Simulation summary

r2SCAN+SOC gives SnPb₂STeSe (C2) (remark: doubtful: it includes the strain energy of another functional's geometry) an energy of mixing ΔE_mix (reference states: Pb₂SnSSe₂ and Pb₂SnSTe₂, both in space group Imm2) of 13.40 meV/atom.